* Mg2IrZn (Pmmn): DFT (r2SCAN) Re(ε) at 633 nm -6.8, imaginary part of the dielectric function at 633 nm 20
* HfAg3Te4 (P-43m, #215): r²SCAN+rVV10 Re(ε) at 633 nm 6.0, imaginary part of the dielectric function at 633 nm 0.36
* PtV8Nb3 (R3m, #160): DFT (r2SCAN) Re(ε) at 633 nm -0.95, imaginary part of the dielectric function at 633 nm 34
* RhRu5Y6 (Immm, #71): DFT (r2SCAN) Re(ε) at 633 nm -2.3, imaginary part of the dielectric function at 633 nm 11
* Au6MgCa3Ge4 (Imm2, #44): DFT (r2SCAN) Re(ε) at 633 nm 4.5, imaginary part of the dielectric function at 633 nm 19
* Sc3TiTa3N8 (R-3m): DFT (r2SCAN) Re(ε) at 633 nm -3.4, imaginary part of the dielectric function at 633 nm 4.9
* Au2RhLa3 (C2/m, #12): DFT (r2SCAN) Re(ε) at 633 nm -15, imaginary part of the dielectric function at 633 nm 13
* PdMgLa (P-62m, #189): DFT (r2SCAN) Re(ε) at 633 nm -9.8, imaginary part of the dielectric function at 633 nm 14
* Zr3ScC2 (P-3m1, #164): DFT (r2SCAN) Re(ε) at 633 nm 1.6, imaginary part of the dielectric function at 633 nm 9.7
* Ga3Pt4ScY2 (P-4m2, #115): DFT (r2SCAN) Re(ε) at 633 nm -1.4, imaginary part of the dielectric function at 633 nm 14
* Y4BiSb2As (P2/m): r²SCAN+rVV10 Re(ε) at 633 nm 8.4, imaginary part of the dielectric function at 633 nm 11
* HfZrCu6 (R-3): DFT (r2SCAN) Re(ε) at 633 nm 3.8, imaginary part of the dielectric function at 633 nm 22
* Ba2Sr5Bi3P2 (I4/mmm): r²SCAN+rVV10 Re(ε) at 633 nm 11, imaginary part of the dielectric function at 633 nm 3.0
* Al2Pd8Zr (C2/m, #12): DFT (r2SCAN) Re(ε) at 633 nm 0.06, imaginary part of the dielectric function at 633 nm 21
* InZnCu2Se4 (I-42m, #121): DFT (r2SCAN) Re(ε) at 633 nm 4.6, imaginary part of the dielectric function at 633 nm 0.86
* Pd7Y3Si4 (C2/m, #12): DFT (r2SCAN) Re(ε) at 633 nm -0.71, imaginary part of the dielectric function at 633 nm 16
* TaLi4O5 (I4/m, #87): DFT (r2SCAN) Re(ε) at 633 nm 1.3, imaginary part of the dielectric function at 633 nm 0.67
* CoMoTi2 (Fm-3m, #225): DFT (r2SCAN) Re(ε) at 633 nm 7.3, imaginary part of the dielectric function at 633 nm 28
* InAg6Ca2 (P-3m1, #164): DFT (r2SCAN) Re(ε) at 633 nm -17, imaginary part of the dielectric function at 633 nm 11
* In2GaF6 (C2/m): DFT (r2SCAN) Re(ε) at 633 nm 0.78, imaginary part of the dielectric function at 633 nm 0.12
* PdLa4N (C2/c, #15): DFT (r2SCAN) Re(ε) at 633 nm -5.3, imaginary part of the dielectric function at 633 nm 14
* Ru2SnGe (P4/mmm): DFT (r2SCAN) Re(ε) at 633 nm 6.8, imaginary part of the dielectric function at 633 nm 19
* Pd6RhNb2 (C2/m, #12): DFT (r2SCAN) Re(ε) at 633 nm 4.2, imaginary part of the dielectric function at 633 nm 31
* GaPtGe (F-43m, #216): DFT (r2SCAN) Re(ε) at 633 nm -6.3, imaginary part of the dielectric function at 633 nm 16